Q: What does r2SCAN+rVV10 give for cubic BP(110) on trigonal Se(101̄0)?
A: The work of separation W_sep is 1.16 J/m2, the d_min (film–substrate) is 2.06 Å and the dipole-induced potential shift at the interface is 0.132 eV.

Q: What does r2SCAN+rVV10 give for cubic Ca(100) on cubic VN(100)?
A: The work of separation W_sep is 1.46 J/m2, the d_min (film–substrate) is 2.37 Å and the contact potential Vc is -0.930 eV.